| Formula | Space group | System | Theory | Formation energy from the elements [eV atom⁻¹] |
|---|---|---|---|---|
| VZnC | P4/mmm | - | r²SCAN | 0.0 |
| Cd9Sb4As2 | C2/m | - | HSE06+D3 | 0.0 |
| AsBi$_2$S$_2$ | No. 12 | - | r²SCAN+D4 | -0.3 |
| F$_4$FeV | No. 65 | - | r²SCAN+U | -2.8 |
| BiOS$_2$Y | No. 129 | - | vdW-DF3-opt2 | -1.9 |
| BCo$_2$Fe | No. 62 | - | revTPSS | -0.2 |
| Ir$_5$SiTa$_2$ | No. 36 | treated as non-magnetic | r²SCAN | -0.6 |
| CsH$_6$IrMn | No. 149 | - | r²SCAN | -0.3 |